Crystal  Symmetry  System  Theory  Work function [eV]
Ti2Zn2In  Cmmm  (041) surface  r2SCAN meta-GGA  4.2
Pd6S  #163  (0001)-oriented surface  RPBE  5.1
Fe3Pd8  #12  (113)-oriented surface  r2SCAN meta-GGA  4.8
ZrAu4  #62  (101)-oriented surface  r2SCAN meta-GGA  4.9
LiRhAl2  Fm-3m  (210) surface  r2SCAN+rVV10  3.6
ZrMoN  P4/nmm  (001) surface  r2SCAN+rVV10  2.9
SrGaN  #129  (110)-oriented surface  r2SCAN meta-GGA  2.9
PrSnGe  Cmcm  (111) surface  r2SCAN+rVV10  3.7
Sc5MgAu6  #71  (100)-oriented surface  r2SCAN+rVV10  3.8
YHf3N4  #166  (01-15)-oriented surface  r2SCAN meta-GGA  2.4
LiMgAg3  #11  (11-3)-oriented surface  r2SCAN meta-GGA  3.9
NbIrGe  #62  (210)-oriented surface  r2SCAN meta-GGA  4.6
SmMn6Sn6  #191  (11-22)-oriented surface  RPBE  3.8
TaMo2  #139  (103)-oriented surface  r2SCAN+rVV10  4.7
Fe3Co2  #166  (0001)-oriented surface  r2SCAN meta-GGA  4.0
Th2ScGa2  P4/mbm  (211) surface  r2SCAN meta-GGA  3.4